DFT results

Compound; Symmetry; System; Theory; Remark; Result; observed
SnPb3Te4; Pm-3m; -; MACE-MPA-0 (machine-learned potential); -; cell volume per atom 34.8 Å³ per atom; -
ordered Zr0.5Ti0.5Si; No. 31; (100) slab, 3.7 Å thick; DFT-LDA; doubtful: it includes the strain energy of another functional's geometry; E_surf 2.23 J m⁻²; -
InSc2N3; P3m1; -; DFT-LDA; -; "lattice parameter along the a axis 3.443 angstrom; lattice constant c 8.339 angstrom"; -
theta-Al2O3; C2/m; (100) surface, 11.6 Å film; MACE-MPA-0 (machine-learned potential); -; E_surf 0.63 J m⁻²; Al2O3 (phase not stated): mean surface energy = 0.905 J/m² (polycrystal)
1T-TiSe2; P-3m1; sheet, 1 layer; r2SCAN meta-GGA; -; work function Φ 5.43 eV; -
SnSi2CGe2; No. 44; (100) slab, 7.7 Å thick; DFT (PBE); doubtful; D(E) averaged from about 0.2 eV below to about 0.2 eV above EF 0.224 states/eV per atom; -
MgCdZn2O4; Cm; (010) surface, 6.7 Å film; MACE-MPA-0 (machine-learned potential); -; E_surf 0.84 J m⁻²; -
NiRhCuAl; No. 25; (110) slab, 4.3 Å thick; DFT (PBE); -; work function Φ 4.86 eV; -
Ga2Al2GeO8; No. 12; (001) slab, 15.2 Å thick; DFT (PBEsol); -; E_surf 1.54 J m⁻²; -
InGaBAl3P6; No. 8; -; rSCAN; -; hole conductivity effective mass (directional harmonic mean) 0.354 m_e; -
Li3In; Fm-3m; (110) surface, 9.4 Å film; r2SCAN meta-GGA; doubtful: it includes the strain energy of another functional's geometry; E_surf 0.68 J m⁻²; -
ordered SnS1.5Se0.5; No. 8; sheet, 2-layer-thick film; HSE06@PBE; -; calculated band gap Eg 1.75 eV; -
NiZnAl4; I422; (100) surface, 12.1 Å film; r2SCAN meta-GGA; doubtful: it includes the strain energy of another functional's geometry; E_surf 1.22 J m⁻²; -
SiGe; R-3m; (11-20) surface, 3.9 Å film, hydrogen-capped; DFT-LDA; -; calculated minimum vertical band gap 2.036 eV; -
Al5GaP6; No. 157; -; DFT (PBE); -; ΔHf -0.60 eV atom⁻¹; -
cristobalite-type GeO2; No. 92; -; HSE06@PBE; -; "calculated largest Eg near the Fermi energy 5.286 eV; calculated HOMO-LUMO gap 5.286 eV"; GeO2 (amorphous): optical gap = 5.63 eV